WMo3B4 [Imm2] by DFT (r2SCAN) => shortest B–B distance 1.87 Å, minimum molybdenum–boron bond distance d_min 2.31 Å, minimum tungsten–boron bond distance d_min 2.31 Å
triclinic BiLi₃O₃ [P-1, triclinic] by r2SCAN shifted to the HSE06 gap => refractive index n at 51° from [010] (λ = 589 nm) 2.02, refractive index for 589 nm light polarised at an angle of 30° to the a-axis 2.04, refractive index n at 50° from [010] (λ = 589 nm) 2.08
tetragonal Co₉WTa₂ [P4/mmm, tetragonal] by DFT (r2SCAN) => 5d orbital population per Ta atom (occupied states) 4.1, mean energy of the filled tantalum 5d states measured from the Fermi level -3.35 eV, 5d orbital population per W atom (occupied states) 5.0, mean energy of the filled tungsten 5d states measured from the Fermi level -3.75 eV, 3d orbital population per Co atom (occupied states) 7.9, mean energy of the filled cobalt 3d states measured from the Fermi level -2.00 eV
Ca4Cu3Al [Pmm2] by DFT (r2SCAN) => lightness (L*) 85, a* (CIELAB colour) -3, CIELAB b* (+ yellow, − blue) 8, CIE 1976 a,b chroma 8
rhombohedral Ir₆RhLa₁₂ [R-3, rhombohedral] by DFT (r2SCAN) => lanthanum 5d density of states at the Fermi energy per eV per lanthanum atom 0.72, lanthanum 4f density of states at the Fermi energy per eV per lanthanum atom 0.058, rhodium 4d density of states at the Fermi energy per eV per rhodium atom 0.076, iridium 5d density of states at the Fermi energy per eV per iridium atom 0.11
hexagonal Bi₃TeO₉B [P6₃, hexagonal] by r2SCAN shifted to the HSE06 gap => long-wavelength index of refraction 2.14, ε∞ 4.59, n at 589 nm 2.21, optical birefringence (λ → ∞) 0.010, birefringence at a wavelength of 589 nm 0.016, Abbe number 23
hexagonal Zn₆Ba₂Ge₃ [P-62m, hexagonal] by DFT (r2SCAN) => shear modulus G 33.2 GPa, Young's modulus 82.8 GPa, Poisson's ratio (μ) 0.25, mass density 6.22 g/cm³, B 54.1 GPa, universal elastic anisotropy index 0.22
orthorhombic ordered SnTe₀.₇₅Se₀.₂₅ [Cmmm, orthorhombic], 119Sn Mössbauer spectrum by r2SCAN+rVV10 => mean IS (vs. CaSnO₃ or SnO₂) 3.54 mm/s
tetragonal SnZn₂Ti₅ [I4/mmm, tetragonal] by DFT (r2SCAN) => bare Drude plasma energy 3.16 eV, smallest principal value of unscreened ħω_p 2.35 eV, lowest plasmon energy 15.58 eV, solar energy absorption of an opaque layer 43 %, visible transmittance T_vis at a film thickness of 10 nm 25 %, width of the energy range where the principal components of Re ε differ in sign 0.00 eV
tetragonal Cs₄PoSe [P4/mmm, tetragonal] by r2SCAN+rVV10 => minimum cesium–selenium bond distance d_min 3.67 Å, minimum cesium–polonium bond distance d_min 3.86 Å
Rb2Y2Te3Se [P3m1] by hybrid DFT (HSE06) => calculated electronic band gap 1.92 eV
CsTbHgSe3 [Cmcm] by r2SCAN+rVV10 (remark: 4f levels left out) => calculated electronic band gap 1.81 eV
tetragonal AuCu₃Sr₂Ge₄ [P-4m2, tetragonal] by DFT (r2SCAN) (remark: metallic, and in good metals electrons carry most of the heat) => B/G ratio 2.23, longitudinal sound velocity vL 4.16 km/s, transverse sound velocity 2.20 km/s, vm 2.46 km/s, Debye temperature 274 K, κ_min 0.67 W/m-K
triclinic Hf₁₅CaO₃₁ [P1, triclinic] by DFT (r2SCAN) => energy separation between the two highest valence bands 0.04 eV
orthorhombic Al₂GaRu₃ [Cmmm, orthorhombic] by DFT (r2SCAN) (remark: metallic, and in good metals electrons carry most of the heat) => B/G ratio 1.97, longitudinal sound velocity vL 6.51 km/s, transverse sound velocity 3.59 km/s, vm 4.00 km/s, Debye temperature 502 K, κ_min 1.4 W/m-K
monoclinic CuLa₂SiN [P2₁/m, monoclinic] by DFT (r2SCAN) => ρλ along the worst axis 82.1 ×10⁻¹⁶ Ω m²
orthorhombic ordered Sr₀.₅Ca₃.₅Mn₃FeO₁₂ [Amm2, orthorhombic] by r2SCAN+U => EFG Vzz (Sr) -4.31 ×10²¹ V/m², EFG asymmetry (Sr) 0.66, magnitude of the Sr quadrupole coupling constant 31.8 MHz, max. NQR freq. (Sr) 5.10 MHz
cubic VScBa₂O₆ [Fm-3m, cubic] by hybrid DFT (HSE06) => calculated lowest direct bandgap 2.75 eV, calculated Eg^SOC 2.69 eV
tetragonal Ga₂ZnPt₉ [P4/mmm, tetragonal] by DFT (r2SCAN) => formation energy -0.42 eV/atom
rhombohedral Pd₃S₈ [R-3, rhombohedral] by DFT (r2SCAN) => elastic constant C11 106 GPa, elastic constant C12 68.4 GPa, elastic constant C13 54.0 GPa, elastic constant C33 116 GPa, elastic constant C44 24.5 GPa, elastic constant C14 -10.0 GPa
tetragonal YOF [P4/nmm, tetragonal] by DFT (r2SCAN) => 4d orbital population per Y atom (occupied states) 1.1, yttrium 4d band centre (filled states only, valence band top at zero) -2.66 eV, 2p orbital population per O atom (occupied states) 4.9, oxygen 2p band centre (filled states only, valence band top at zero) -1.42 eV, 2p orbital population per F atom (occupied states) 5.6, fluorine 2p band centre (filled states only, valence band top at zero) -4.15 eV
MnCo [Pmm2] by DFT (r2SCAN) => average Mn Bader charge 0.29 e, average Co Bader charge -0.29 e
orthorhombic AlBiS₃ [Ama2, orthorhombic] by r2SCAN+rVV10 => hole effective mass along the a axis 0.63 m_e, hole effective mass along the c axis 2.2 m_e, effective hole mass parallel to b 3.0 m_e
monoclinic MnSbO₄ [Cm, monoclinic] by r2SCAN+U => avg. Bader vol. (Mn) 8.2 Å^3, avg. Bader vol. (Sb) 9.1 Å^3, avg. Bader vol. (O) 14.2 Å^3